{"formula": "Hg₄Te₃Se", "sg": "No. 215", "case": "temperature: 300, doping: 20", "xc": "a relaxation time of 10 fs in r²SCAN with spin-orbit coupling", "(S²σ)_max for hole doping (CRTA, τ = 10 fs, T = 300 K) [μW/(cm K²)]": 4.1}